DFT results

* ZnScGaTiO₆ (P-1, triclinic): DFT-r2SCAN density 4.71 g/cm³, energy above competing phases 44 meV/atom, cohesive energy 5.80 eV/atom
* Tl₂Ti₄O₉ (P-1, triclinic): r2SCAN+rVV10 density 6.00 g/cm³, cohesive energy 6.21 eV/atom
* La₂Sc₃O₇ (C2/m, monoclinic): DFT-r2SCAN density 5.62 g/cm³, cohesive energy 6.99 eV/atom, states at Fermi level 0.114 per eV per atom
* Fe3AlSi2 (P6/mmm): DFT-r2SCAN density 5.15 g/cm³, cohesive energy 4.69 eV/atom, states at Fermi level 0.277 per eV per atom
* BeGeAs₂ (I-42d, tetragonal): DFT-r2SCAN density 4.86 g/cm³, energy above competing phases -66 meV/atom, cohesive energy 3.60 eV/atom
* Rb₆Mo₂O₉ (Fm-3m, cubic): DFT-r2SCAN density 3.55 g/cm³, energy above competing phases 42 meV/atom, cohesive energy 4.49 eV/atom
* ZnSnBiSb (R3m, rhombohedral): r2SCAN+rVV10 density 6.58 g/cm³, energy above competing phases 84 meV/atom, cohesive energy 2.58 eV/atom, states at Fermi level 0.15 per eV per atom
* Ga₆SbIO₁₄F₂ (C2/m, monoclinic): optB86b-vdW density 5.99 g/cm³, energy above competing phases 14 meV/atom
* V₂O₅ (P2₁2₁2₁, orthorhombic): r2SCAN+U density 2.95 g/cm³, energy above competing phases 35 meV/atom; vs measured: V2O5 (Pmmn): density 3.36 g/cm³ (293 K)
* Cs₈Fe₈SnGe₁₅O₄₈ (P1, triclinic): r2SCAN+U density 4.03 g/cm³, energy above competing phases 21 meV/atom
* 3R-TaS2 (R3m): rev-vdW-DF2 density 7.01 g/cm³, energy above competing phases -5 meV/atom, states at Fermi level 0.80 per eV per atom; vs measured: TaS2 (hexagonal): density 6.86 g/cm³ (298 K)
* Pb₂LaCl₂F₅ (C2/m, monoclinic): r2SCAN+rVV10 density 7.01 g/cm³, cohesive energy 4.77 eV/atom
* NaMgZn₂InS₅ (P2₁/m, monoclinic): DFT-r2SCAN density 3.78 g/cm³, energy above competing phases 36 meV/atom, cohesive energy 3.41 eV/atom
* LiSc₃O₄ (I4/mmm, tetragonal): DFT-r2SCAN density 4.13 g/cm³, cohesive energy 6.33 eV/atom, states at Fermi level 0.281 per eV per atom
* GeSi₄C₅ (P2₁, monoclinic): r2SCAN+rVV10 density 3.84 g/cm³, energy above competing phases 72 meV/atom, cohesive energy 6.37 eV/atom
* Cu6SnO8 (Fm-3m): r2SCAN+U density 5.41 g/cm³, energy above competing phases 57 meV/atom
* Hf₂Ta₄W₂N₉ (Amm2, orthorhombic): DFT-r2SCAN density 12.79 g/cm³, energy above competing phases 121 meV/atom, cohesive energy 7.30 eV/atom, states at Fermi level 0.08 per eV per atom
* Ba₃Bi₄O₁₂ (Im-3m, cubic): DFT-r2SCAN density 7.63 g/cm³, energy above competing phases 21 meV/atom, cohesive energy 4.34 eV/atom, states at Fermi level 0.08 per eV per atom
* Lu₂Fe₃O₇ (Pnnm, orthorhombic): DFT-r2SCAN density 7.26 g/cm³, energy above competing phases 37 meV/atom, cohesive energy 6.07 eV/atom
* Pd6Ge2Bi (P-62m): r2SCAN+rVV10 density 11.43 g/cm³, energy above competing phases 10 meV/atom, cohesive energy 4.59 eV/atom, states at Fermi level 0.17 per eV per atom
* Mg₅Zn₃O₈ (I4/mmm, tetragonal): DFT-r2SCAN density 4.89 g/cm³, energy above competing phases 35 meV/atom, cohesive energy 4.67 eV/atom
* Na2PdPtIn (P3m1): r2SCAN+rVV10 density 7.19 g/cm³, energy above competing phases 71 meV/atom, cohesive energy 3.41 eV/atom, states at Fermi level 0.32 per eV per atom
* TiRuIrAl (Pmma, orthorhombic): DFT-r2SCAN density 10.97 g/cm³, cohesive energy 6.41 eV/atom, states at Fermi level 0.104 per eV per atom
* Sn₂(AsO₄)(PO₄)(OH)₂·2H₂O (P-1, triclinic): DFT-r2SCAN density 3.62 g/cm³, energy above competing phases 23 meV/atom, cohesive energy 4.29 eV/atom